DFT results

Calculations on a surface Ir atom (bonded to H and 9 Ir, and to Si of the adsorbate; 0.2 Å above the adsorbate-free surface's top heavy atom) beside reacted SiH2 (split into SiH (on Ir) and H (on Ir)) on clean Ir(111) (coverage 0.98 per nm²) with r²SCAN on r²SCAN+rVV10 geometries (remark: other products may be lower) yield a Bader charge of Ir (ground state) of -0.37 e and a Bader charge of Ir (with the core hole, counting its charge) of -0.49 e.